Computed values

Task: estimate the PBEsol+DMFT result for CuSnZn2O4 [Imm2].
Answer: largest paramagnetic-state d-shell local moment at long times 0.839 μB and largest instantaneous d-shell moment m_inst 0.937 μB

Task: estimate the PBEsol+DMFT result for MnAl6Ge2 [P-62m].
Answer: largest paramagnetic-state d-shell local moment at long times 0.495 μB, largest instantaneous d-shell moment m_inst 1.898 μB and QP mass enhancement 1.467

Task: estimate the PBEsol+DMFT result for La3Ni2O6 [I4/mmm] (-2.4% biaxial strain in the (001) plane).
Answer: largest paramagnetic-state d-shell local moment at long times 0.309 μB, largest instantaneous d-shell moment m_inst 1.020 μB and QP mass enhancement 2.250

Q: What does PBEsol+DMFT give for Ti4CuTe8 [F-43m]?
A: The largest paramagnetic-state d-shell local moment at long times is 0.220 μB, the largest instantaneous d-shell moment m_inst is 1.548 μB and the QP mass enhancement is 1.243.

Task: estimate the PBEsol+DMFT result for Co2FeSi [Fm-3m] (+3% uniaxial strain along [111]).
Answer: largest paramagnetic-state d-shell local moment at long times 2.499 μB and largest instantaneous d-shell moment m_inst 2.709 μB

Task: estimate the PBEsol+DMFT result for hexagonal PtMo2Se2Te4 [No. 187].
Answer: largest paramagnetic-state d-shell local moment at long times 0.000 μB, largest instantaneous d-shell moment m_inst 1.790 μB and QP mass enhancement 1.013

Q: What does PBEsol+DMFT give for FeRhNi4 [Amm2] (+1% biaxial strain in the (001) plane)?
A: The largest paramagnetic-state d-shell local moment at long times is 2.595 μB and the largest instantaneous d-shell moment m_inst is 2.813 μB.

Task: estimate the PBEsol+DMFT result for rutile VO2 [P42/mnm] (+2.25% shear strain between [110] and [001]).
Answer: largest paramagnetic-state d-shell local moment at long times 0.726 μB, largest instantaneous d-shell moment m_inst 1.603 μB and QP mass enhancement 2.049